Calculated properties

We ran r2SCAN on vacancy-assisted Cd migration in cobalt disilicide [#225] (substitutional on the Si site, paired with V_Si) (remark: a structure wasn't relaxed in its final electronic state) and found that its Bader charge of Cd in the lowest-energy configuration is 0.36 e, its magnetic moment of Cd in the lowest-energy state is 0 μ_B, its defect relaxation volume in the ground state is -1.7 Å3, its closest Cd-Co contact in the lowest-energy structure is 2.51 Å and its closest Cd-Si contact in the lowest-energy structure is 2.70 Å.

When Cd interstitial migration in dimolybdenum nitride [#141] is calculated with r2SCAN, the Bader charge of Cd in the lowest-energy configuration is -0.22 e, the magnetic moment of Cd in the lowest-energy state is 0 μ_B, the defect relaxation volume in the ground state is 21.9 Å3, the closest Cd-Mo contact in the lowest-energy structure is 2.45 Å and the closest Cd-N contact in the lowest-energy structure is 2.79 Å.

We ran r2SCAN on Cd interstitial migration in palladium silicide [#189] and found that its q_Bader(Cd) at the transition state is 0.44 e, its m_Cd at the TS is 0 μ_B, its saddle-point relaxation volume is 39.4 Å3, its minimum Cd-Pd distance at the transition state is 2.46 Å and its minimum Cd-Si distance at the transition state is 2.48 Å.

When substitutional Cd in rhenium [#194] is calculated with r2SCAN, the Bader charge on Cd is 0.03 e, the Cd magnetic moment is 0 μ_B, the trace of the relaxation volume tensor is 2.8 Å3 and the nearest Cd–Re separation is 2.78 Å.